Computed values

rhombohedral Hg$_2$STe (space group R$\bar{3}$m, no. 166), under an applied pressure of 3 GPa
functional: PBE
remark: doubtful: it includes the strain energy of another functional's geometry
enthalpy relative to the P4/nmm structure: 5.87 meV/atom

orthorhombic Pb$_2$SSe (space group Pmm2, no. 25), under an applied pressure of 1.5 GPa
functional: r²SCAN+rVV10
remark: doubtful: it includes the strain energy of another functional's geometry
enthalpy relative to the P4/nmm structure: 3.81 meV/atom